DFT results

| compound | symmetry | system | theory | remark | result |
|---|---|---|---|---|---|
| amorphous HfO2 with 6.7 OH per 100 Å² of surface | - | reaction O-[C4H12NSi]* + Hf(OtBu)4 → O-Hf(OtBu)3* + [C4H12NSi]OtBu (Hf(OtBu)4 = tetrakis(tert-butoxo)hafnium) at a full inhibitor layer of bis(dimethylamino)dimethylsilane (bound by SiMe2(NMe2)2 + H* → SiC4H12N* + C2H7N; 1.7 per nm²), lateral cell area: 1.19 nm² | rev-vdW-DF2//r2SCAN+rVV10 | not checked against measurements; one patch of a glass that a learned potential made | ΔE_rxn (separated reactants → adsorbed products) 0.19 eV |
| gaseous AcOH | - | name: acetic acid | ωB97X-D3(BJ) | - | zero-point energy correction 1.696 eV; harmonic frequency of the softest vibrational mode 81 cm⁻¹; highest harmonic frequency ω_max 3796 cm⁻¹ |
| stepwise complex formation equilibrium [AuI(H2O)] + I⁻ ⇌ [AuI2]⁻ + H2O in aqueous medium | - | - | ωB97M-V/SMD//B3LYP-D4 with no outer waters | this method missed its lab check; the method's mean absolute error on like measurements is 8.1 log units | log10 of the complex formation constant at 25 °C 14.1; standard free energy of reaction (ΔG°_r, 25 °C) -80.5 kJ mol⁻¹ |
| single C dopant replacing a host atom 2.2 Å under the Rh(111) surface | - | structural relaxation displaces carbon from the site | RPBE on rescaled rev-vdW-DF2 geometries | the same calculation in rev-vdW-DF2 missed its lab check on pure metals | energy cost of replacing one rhodium atom by carbon, relative to gaseous CH4 less 2 H2 and to solid rhodium 3.09 eV; segregation energy E_seg with respect to the same type of site at a depth of 4.3 Å (negative if this site is favoured) -0.64 eV |
| reaction Ru(chd)(CO)* → Ru(CO)* + chd* on Ru(10-11) | - | chd: 1,3-cyclohexadiene | r2SCAN+rVV10//rev-vdW-DF2 | the same calculation in rev-vdW-DF2 missed its lab check; close to its periodic image, so may depend on the cell's size; the barrier may be too low, as DFT didn't follow the whole path; DFT didn't follow the whole path | barrier height from the adsorbed reactant to the transition state 1.43 eV |
| [TeO2(OH)2]²⁻(aq) | - | four-coordinate seesaw, total spin 0 | B3LYP-D4/C-PCM with no outer waters | - | O–H bond length for the most positively charged H 0.971 angstrom; ZPE 74.3 kJ mol⁻¹; coordination number of Te 4 |
| scandium-doped wurtzite GaN (8.33% of cation sites) | - | (0001) epitaxial film, +2% biaxial strain, alloy modeled by one Ga44Sc4N48 SQS, polarization reversal of 48 formula units along the lowest path found without constraints | DFT (LDA) | not checked against measurements | barrier height for polarization switching 100.8 meV per formula unit |
| ordered Hf0.5Zr0.5O2 | Pc | Y on the Hf site, polar orthorhombic phase, Hf and Zr in alternate (001) planes, charge -1, atom: Zr with 7 O at 2.04 to 2.31 Å, 3.7 Å from the defect | r2SCAN ΔSCF | such values missed their lab check, which had only other elements | EB(Zr 3d) − EB(Zr 3d, perfect crystal) -0.25 eV; initial-state component of the zirconium 3d XPS chemical shift, referenced to the defect-free host -0.26 eV; core-hole screening component of the zirconium 3d XPS chemical shift vs. the defect-free crystal 0.01 eV |
| gas-phase reaction SiMe3(dmp) → SiMe3 + dmp | - | dmp: 3-dimethylaminopropyl | a collision-limit estimate on ωB97M(2)//PBE0-D3(BJ) | not checked against measurements | common logarithm of an upper bound on the high-pressure-limit rate constant in s⁻¹ at 200 °C -21.6; common logarithm of an upper bound on the high-pressure-limit rate constant in s⁻¹ at 300 °C -14.3; common logarithm of an upper bound on the high-pressure-limit rate constant in s⁻¹ at 400 °C -9.1 |
| monoclinic ZrO2 | P21/c | interstitial N, charge -1, at a 3-fold site of O, C1 symmetry | DFT (r2SCAN) | the structure may be metastable in r2SCAN | N–O bond length at the defect 1.488 angstrom; net spin magnetic moment 0 μB |
| beta-Si3N4 | P63/m | B on Si's site next to a vacancy of N, charge +1, spin 1/2, on the N site with 3 Si at a mean 1.73 Å, about Cs symmetry, nucleus: N with 3 Si at 1.73 to 1.75 Å, 3.36 Å from the atom with the most spin, mean of 2 alike | r2SCAN on HSE06 geometries | this charge is never the stable one | ¹⁴N NQCC -1.94 MHz; atomic spin population (Voronoi partitioning) 0.024 electrons |
| gas-phase reaction SbH2Br → SbH + HBr | - | - | CCSD(T)//PBE0-D3(BJ) | not checked against measurements | enthalpy of reaction at 298 K 154.7 kJ mol⁻¹ |